Computed values

| Crystal | Space group | Theory | Remark | Energy of formation [eV per atom] |
|---|---|---|---|---|
| TiWO5 | Pmn21 | LAK | doubtful: it includes the strain energy of another functional's geometry | -2.71 |
| Cd2InGaAl2O8 | Pm, no. 6 | LDA | doubtful: it includes the strain energy of another functional's geometry | -2.19 |